Simulation summary

* orthorhombic TiV2NbO8 in Cmmm: DFT (PBEsol) maximum distance from V to its first-shell neighbors 1.975 Å
* NbTaV2Si4 in Pmmm, at 16 GPa: DFT (PBEsol) maximum distance from V to its first-shell neighbors 2.878 Å, relative change in volume ΔV/V0 -7.396 %
* orthorhombic HfTiV2O8 in Cmm2, +1% isotropic strain within the (010) plane: r2SCAN meta-GGA maximum distance from V to its first-shell neighbors 1.979 Å, ε⊥ (normal to the (010) plane) 0.051 %
* orthorhombic V2WCN2 in Amm2, +4.5% isotropic strain within the (001) plane: DFT (PBEsol) maximum distance from V to its first-shell neighbors 2.184 Å, ε⊥ (normal to the (001) plane) -2.066 %
* CrVO4-type PVO4 in Cmcm, -1.2% uniaxial strain along [100]: DFT (PBE) (remark: not the ground state) maximum distance from V to its first-shell neighbors 2.105 Å, mean ε_trans 0.489 %
* orthorhombic Pb2TiVS6 in Pmm2, +1.6% isotropic strain within the (001) plane: DFT-LDA maximum distance from V to its first-shell neighbors 2.057 Å, ε⊥ (normal to the (001) plane) -3.867 %
* monoclinic V2H in C2/m, +2% isotropic strain within the (001) plane: DFT (PBEsol) maximum distance from V to its first-shell neighbors 1.775 Å, ε⊥ (normal to the (001) plane) -1.906 %
* monoclinic MnVNP in Cc, +0.8% isotropic strain within the (001) plane: DFT (PBEsol) maximum distance from V to its first-shell neighbors 2.090 Å, ε⊥ (normal to the (001) plane) -0.798 %